Simulation summary

BaFe₂Si₂ [I4/mmm, tetragonal], (101) facet, d_slab = 7.6 Å; r2SCAN; nearest-neighbor distance averaged over all atoms 2.509 Å; z_max − z_min of the slab's atomic positions 5.727 Å; shortest nearest-neighbor distance 2.289 Å
AlGaN₂ [P3m1, trigonal], (11-20) facet, d_slab = 7.9 Å; r2SCAN; nearest-neighbor distance averaged over all atoms 1.860 Å; z_max − z_min of the slab's atomic positions 6.437 Å; shortest nearest-neighbor distance 1.771 Å
Ba₂Hf₃O₈ [C2/m, monoclinic], (110) facet, d_slab = 5.7 Å; r2SCAN; nearest-neighbor distance averaged over all atoms 2.071 Å; z_max − z_min of the slab's atomic positions 4.057 Å; shortest nearest-neighbor distance 1.886 Å
Ti2Sn3Se10 [C2/m], sheet, 2 layers; rVV10; nearest-neighbor distance averaged over all atoms 2.644 Å; thickness d from the bottommost to the topmost atom 9.638 Å; avg. interlayer spacing 6.141 Å
AgAuS₂ [C2/m, monoclinic], (010) facet, d_slab = 3.6 Å; r2SCAN; nearest-neighbor distance averaged over all atoms 2.299 Å; z_max − z_min of the slab's atomic positions 2.404 Å; shortest nearest-neighbor distance 2.249 Å
Sr₅Ga₂ [C2/c, monoclinic], (001) facet, d_slab = 4.0 Å; r2SCAN; nearest-neighbor distance averaged over all atoms 3.198 Å; z_max − z_min of the slab's atomic positions 3.712 Å; shortest nearest-neighbor distance 3.160 Å
InGa5Te4S2 [Cm], sheet, 1 layer; r2SCAN+D3(BJ); nearest-neighbor distance averaged over all atoms 2.485 Å; thickness d from the bottommost to the topmost atom 5.697 Å; lattice parameter along the a axis 3.972 Å; length of lattice vector b 22.74 Å
ZrPdAg [P6₃/mmc, hexagonal], (10-10) facet, d_slab = 12.3 Å; r2SCAN; nearest-neighbor distance averaged over all atoms 2.658 Å; z_max − z_min of the slab's atomic positions 10.66 Å; shortest nearest-neighbor distance 2.547 Å
ZrCoC [P-62m], (10-10) surface, 5.1 Å film; r2SCAN; nearest-neighbor distance averaged over all atoms 2.175 Å; z_max − z_min of the slab's atomic positions 4.186 Å; shortest nearest-neighbor distance 2.076 Å
HfGe2 [Cmcm], (100) surface, 9.5 Å film; r2SCAN; nearest-neighbor distance averaged over all atoms 2.636 Å; shortest nearest-neighbor distance 2.456 Å
BaZn₂Al [R3m, rhombohedral], (11-20) facet, d_slab = 4.3 Å; r2SCAN; nearest-neighbor distance averaged over all atoms 2.754 Å; z_max − z_min of the slab's atomic positions 2.675 Å; shortest nearest-neighbor distance 2.533 Å
Fe₇Ni₂ [P-3m1, trigonal], (0001) facet, d_slab = 14.6 Å; r2SCAN; nearest-neighbor distance averaged over all atoms 2.394 Å; z_max − z_min of the slab's atomic positions 13.67 Å; shortest nearest-neighbor distance 2.305 Å